Computed values

BAs (F-43m), N on As's site at the B core of the 90° Shockley partial, Burgers vector 1/6⟨112⟩, line along ⟨110⟩, glide plane (111), core structure: glide set, with the double-period reconstruction, one defect per 13.5 Å of line by r²SCAN => distance between nitrogen and its closest atom in the bulk, charge 0 1.72 angstrom, Löwdin partial charge of N in the bulk for the 0 charge state -0.29 e, V_rel in bulk (charge state 0) -18.4 Å^3
tungsten (Im-3m), N_i at the ⟨100⟩ edge dislocation, Burgers vector ⟨100⟩, line along ⟨011⟩, glide plane (011), one defect per 8.9 Å of line by PBEsol => nearest-neighbor distance of N in the bulk 1.92 angstrom, q_Löwdin(N), bulk -0.62 e
SiC (F-43m), N on Si's site at the Si core of the Lomer edge dislocation, Burgers vector 1/2⟨110⟩, line along ⟨110⟩, glide plane (001), core structure: 5/7 ring, one defect per 12.3 Å of line by r²SCAN (remark: the crystal between the cell's cores is strongly sheared) => distance between nitrogen and its closest atom in the bulk, charge +1 1.68 angstrom, Löwdin partial charge of N in the bulk for the +1 charge state 0.04 e